DFT results

[HSE06 ΔSCF on r2SCAN+rVV10 geometries] α-cristobalite SiO2(101) surface with 2.4 OSi(CH3)3 and 2.4 OH groups per nm², surface C atom (bonded to 3 H, and to Cl of the adsorbate; 1.3 Å below the adsorbate-free surface's top heavy atom) beside reacted Cl2 (split into CH3Cl (with CH3 from the slab, with no bond to the surface) and Cl (on Si)), coverage = 0.61/nm2 (remark: its lab check passed, but had no case like this; one of several forms of this termination; other products may be lower): C 1s binding energy (referenced to the vacuum level of the adsorbate-free surface, calibrated to one measured line) = 291.00 eV
[r2SCAN ΔSCF on r2SCAN+rVV10 geometries] clean (-111)-oriented monoclinic HfO2 surface, C atom (bonded to 2 O and C, and to O of the surface) of intact adsorbed acetic acid, coverage = 0.76/nm2 (remark: its lab check passed, but had no case like this; at best metastable, as a reacted form is lower): C 1s binding energy (referenced to the vacuum level of the adsorbate-free surface, calibrated to one measured line) = 294.36 eV
[RPBE ΔSCF on r2SCAN+rVV10 geometries] bare Mo(110), C atom (bonded to O and W; one of 3 alike) of intact adsorbed W(CO)6, coverage 0.89 per nm² (remark: its lab check passed, but had no case like this; partly dissociated, with a bond stretched by over 18%): C 1s core-level binding energy relative to EF (calibrated against one experimental peak) = 285.85 eV
[r2SCAN ΔSCF on r2SCAN+rVV10 geometries] bare α-Al2O3(0001), C atom (in CH3Al; bonded to 3 H and Al) of reacted AlMe3 (split into CH3Al (on O) and 2 × CH3 (on Al)), coverage 0.73 per nm² (remark: its lab check passed, but had no case like this; other products may be lower): C 1s binding energy (referenced to the vacuum level of the adsorbate-free surface, calibrated to one measured line) = 288.14 eV
[RPBE ΔSCF on r2SCAN+rVV10 geometries] bare Ru(0001), C atom (in C4H10AlO; bonded to H, O and 2 C) of reacted AlMe2(OiPr) (split into C4H10AlO (on Ru) and CH3 (on Ru)), coverage 0.99 per nm² (remark: its lab check passed, but had no case like this; other products may be lower): C 1s core-level binding energy relative to EF (calibrated against one experimental peak) = 285.92 eV